{"compound": "CuMg2(PO4)2", "space_group": "No. 2", "system": "(010) face, terminated by a half-occupied layer of Cu over O", "method": "r2SCAN", "computed surface band gap [eV]": 1.50}
{"compound": "tetragonal spinel LiZnNbO4", "space_group": "P4322", "system": "(100) surface, ending in half a plane of Li over 2 O", "method": "r2SCAN", "computed surface band gap [eV]": 3.30}
{"compound": "Zn3P2S8", "space_group": "No. 118", "system": "(100) face, terminated by a half-occupied layer of P2S4 over 2 S", "method": "r2SCAN", "computed surface band gap [eV]": 1.34}
{"compound": "GdTa3O9", "space_group": "C2/m", "system": "(001) surface, ending in Gd over 2 O", "method": "r2SCAN", "computed surface band gap [eV]": 3.00}
{"compound": "Sr(VO)2(PO4)2", "space_group": "Fdd2", "system": "(010) surface, ending in V over 2 O", "method": "r²SCAN+U", "computed surface band gap [eV]": 1.15}
{"compound": "Sr4Te3S", "space_group": "No. 13", "system": "(010) face, terminated by 2 Te over 2 Sr", "method": "r²SCAN+rVV10", "computed surface band gap [eV]": 1.57}
{"compound": "EuGeS3", "space_group": "P-1", "system": "(001) surface, ending in 3 S over Eu", "method": "r²SCAN+rVV10", "computed surface band gap [eV]": 0.32}
{"compound": "RbCON4H", "space_group": "No. 2", "system": "(001) face, terminated by O over C", "method": "r2SCAN", "computed surface band gap [eV]": 4.16}